DFT results

LAK on r2SCAN geometries gives an H atom (neighbours Zn at 1.81 Å (which has 4 O), Zn at 1.97 Å (4 O), Ga at 2.03 Å (5 O); nearest O at 2.54 and 2.55 Å) at interstitial H (charge -1; as H on metal; nearest metals Zn at 1.8 Å, Zn at 2.0 Å, Ga at 2.0 Å, Ga at 2.8 Å and Zn at 3.1 Å) in a-InGaZnO4 (cooling rate 3 K/ps) (remark: such values missed their lab check, which had only other elements; a learned potential made the glass; usually not the lowest form at this charge) an electric quadrupole coupling constant C_Q of the ²H nucleus of 0.031 MHz and an asymmetry parameter η of the electric field gradient tensor of 0.58. rev-vdW-DF2 predicts that AlH2(acac) on Al/Co-terminated CoAl(110) (acac: acetylacetonate) (remark: this method missed its lab check on binding energies; some starts fell apart, so it may be short-lived) has an adsorption Gibbs free energy ΔG_ads(T, p) at T = 200 °C and p = 10 Pa, harmonic approximation of -2.11 eV, an adsorption Gibbs free energy ΔG_ads(T, p) at T = 300 °C and p = 10 Pa, harmonic approximation of -1.83 eV and an adsorption Gibbs free energy ΔG_ads(T, p) at T = 400 °C and p = 10 Pa, harmonic approximation of -1.55 eV. transition-state theory on r2SCAN+rVV10 gives H2 adsorbed on a-Si3N4 (4.3 NH2/nm², 4.3 NH/nm²) after the reaction N-H* + WCl5 → N-WCl4* + HCl (simulation cell cross-section 1.16 nm²) (remark: not checked against measurements; one patch of a glass that a learned potential made; the slab has a lower form) a log10 of the molecular desorption rate constant in s⁻¹ at 450 °C of 13.1. r2SCAN gives substitutional Al on the Si site (Al_Si) in nickel monosilicide (Pnma) a Bader charge on Al of 1.99 e, an Al site moment, m(Al) of 0.0 μ_B, a relaxation volume ΔV_rel of 1.6 Å^3, a minimum Al-Ni distance of 2.37 Å and a minimum Al-Si distance of 2.67 Å.